BEEF-vdW predicts that Ga4NP2As [Cm] ((001) in-plane biaxial strain of +2.4%) (remark: without LO-TO splitting) has a highest optical phonon frequency at Γ of 508 cm-1.

HSE predicts that Lu3C [Immm] (lattice parameters set to Y3C values) (remark: without LO-TO splitting) has a highest optical phonon frequency at Γ of 384 cm-1.

r2SCAN+D3(BJ) gives CuBr3 [C2/m] (remark: doubtful: the cells may differ in a second way, such as a distortion that only some of them made, so their differences needn't come from the stated change; without LO-TO splitting) a highest optical phonon frequency at Γ of 250 cm-1.

MACE-MPA-0 (machine-learned potential) gives AlPd2Nb [P4/mmm] (at 8 GPa) (remark: without LO-TO splitting) a highest optical phonon frequency at Γ of 328 cm-1.